1. silicon carbodiimide nitride in No. 41, Cr-for-Si substitution: r²SCAN nearest-neighbor Cr-N distance (charge state -1) 1.93 angstrom, Cr displacement from the ideal lattice site, charge state -1 0.25 angstrom, nearest-neighbor Cr-N distance (charge state -2) 1.99 angstrom, Cr displacement from the ideal lattice site, charge state -2 0.31 angstrom